Calculated properties

According to HSE12s, Mo2WGe3Si3 (space group #8) has an electronic density of states near the Fermi level (within about 0.4 eV) of 0.079 states/eV per atom.

According to optB86b-vdW, Cu2Pd5Mo (space group #69) has an electronic density of states near the Fermi level (within about 0.4 eV) of 0.782 states/eV per atom.

At the HSE06 level, v_Al^× in AlPt2CaGe (space group #129) (30-atom simulation cell) shows an electronic density of states near the Fermi level (within about 0.4 eV) of 0.428 states/eV per atom.

At the r2SCAN level, N_i^× in Al3Y9N2 (space group #164) (28-atom simulation cell) shows an electronic density of states near the Fermi level (within about 0.4 eV) of 0.524 states/eV per atom.

At the r2SCAN level, Pd_Ag in AgCa2Si3 (space group #69) (1 in every 4 substituted) shows an electronic density of states near the Fermi level (within about 0.4 eV) of 0.225 states/eV per atom.

According to r2SCAN+rVV10, Si substituting for C in Yb3InC (space group Pm-3m) (1 in 7) has an electronic density of states near the Fermi level (within about 0.4 eV) of 5.625 states/eV per atom.

At the N12 level, v_Si^× (4-fold site) in ZnCu4Ca2Si3 (space group #115) (30-atom simulation cell) shows an electronic density of states near the Fermi level (within about 0.4 eV) of 0.429 states/eV per atom.

At the N12 level, Co4MoNbTi6 (space group #139) shows an electronic density of states near the Fermi level (within about 0.4 eV) of 1.084 states/eV per atom.

At the r2SCAN+rVV10 level, V6RhCu (space group Pm-3) shows an electronic density of states near the Fermi level (within about 0.4 eV) of 0.985 states/eV per atom.

At the PBEsol level, v_Y^× (next to 7 Au, 1 Sn and 6 Y) in SnAu5Y6 (space group #65) (36-atom simulation cell) shows an electronic density of states near the Fermi level (within about 0.4 eV) of 0.628 states/eV per atom.

According to LDA, O_i^× in CuAu2Ta (space group #123) (32-atom simulation cell) has an electronic density of states near the Fermi level (within about 0.4 eV) of 0.548 states/eV per atom.

According to r2SCAN, Sn_Cu^× (site 1 of 3) in Sn2CuAu (space group #1) (24-atom simulation cell) has an electronic density of states near the Fermi level (within about 0.4 eV) of 0.367 states/eV per atom.

At the r2SCAN level, Pt_Ni^× (next to 5 Ni, 5 Pd and 1 Pt) in Ni3PdPt (space group #12) (30-atom simulation cell) shows an electronic density of states near the Fermi level (within about 0.4 eV) of 0.986 states/eV per atom, a spin polarisation of the electronic states near the Fermi level of -62.26 %, a M_tot per cell of 18.16 μ_B and a maximum site-projected spin moment of 0.990 μ_B.

At the r2SCAN+rVV10 level, v_Zn^× (next to 6 Ga and 4 Zn) in Ga7Zn5La (space group #5) (26-atom simulation cell) shows an electronic density of states near the Fermi level (within about 0.4 eV) of 0.329 states/eV per atom.

At the HISS level, anti-Th3P4-type Gd4Sb3 shows an electronic density of states near the Fermi level (within about 0.4 eV) of 0.255 states/eV per atom, a spin polarisation of the electronic states near the Fermi level of 74.99 % and a maximum site-projected spin moment of 7.455 μ_B.

According to AM05, A15 AuNb3 has an electronic density of states near the Fermi level (within about 0.4 eV) of 1.188 states/eV per atom.

According to optPBE-vdW, SnRh2Ti (space group #139) has an electronic density of states near the Fermi level (within about 0.4 eV) of 0.626 states/eV per atom.

According to r2SCAN+rVV10, C_i^× in Pt9NbZr2 (space group #123) (24-atom simulation cell) (remark: doubtful: the average over energy may be far from the value at the Fermi level itself, and can even change the other way) has an electronic density of states near the Fermi level (within about 0.4 eV) of 0.415 states/eV per atom.

According to r2SCAN, Sn substituting for Si in B20 NiSi (space group P213) (1 in 16) has an electronic density of states near the Fermi level (within about 0.4 eV) of 0.341 states/eV per atom.

At the PBEsol level, Mg_Mo in Al2Mo3C (space group #213) (1 in every 12 substituted) shows an electronic density of states near the Fermi level (within about 0.4 eV) of 0.546 states/eV per atom.

According to HSE12s, Sc3As2S (space group #12) has an electronic density of states near the Fermi level (within about 0.4 eV) of 0.252 states/eV per atom.

According to HSE06, AlIn5N3As3 (space group #8) has an electronic density of states near the Fermi level (within about 0.4 eV) of 0.035 states/eV per atom.

At the rVV10 level, Nb2MoSe4Te2 (space group P3m1) (remark: doubtful) shows an electronic density of states near the Fermi level (within about 0.4 eV) of 0.622 states/eV per atom.

At the PBEsol level, Pb_Ga (next to 4 Ga and 8 Ni) in delta-Ga3Ni5 (1 in every 12 substituted) shows an electronic density of states near the Fermi level (within about 0.4 eV) of 0.498 states/eV per atom.